DFT results

transition-state theory on r2SCAN+rVV10 (no better than guessing on published processes) predicts that the initial uptake of MoF6 with no inhibitor on bare Mo(110) versus 4H-SiC(0001), with one H on each top Si atom (precursor at 10 Pa) (remark: this method missed its lab check on sticking probabilities; first steps on ideal surfaces, not a film's selectivity; the limits are for a further step that takes 1 s or no time; this approach missed its lab check on selectivity; uptake on Mo(110) may be too high) has a lower limit of the decadic logarithm of the Mo(110)/H-terminated SiC uptake rate ratio at 250 °C of 15.0, a lower limit of the decadic logarithm of the Mo(110)/H-terminated SiC uptake rate ratio at 400 °C of 12.5, a lower limit of the decadic logarithm of the Mo(110)/H-terminated SiC uptake rate ratio at 550 °C of 10.8, an upper-bound log10 uptake-rate ratio, Mo(110) to H-terminated SiC, at 250 °C of 25.9, an upper-bound log10 uptake-rate ratio, Mo(110) to H-terminated SiC, at 400 °C of 21.0 and an upper-bound log10 uptake-rate ratio, Mo(110) to H-terminated SiC, at 550 °C of 17.8.